DFT results

Crystal & Space group & System & Theory & Result \\
\hline
BaAgSi & P6_3/mmc & - & r²SCAN & enthalpy of formation -0.33 eV/atom \\
YTlGeBr6 & P312 & (11-20) slab, slab thickness = 14.4 Å & HSE06 & calculated min. direct gap 4.271 eV \\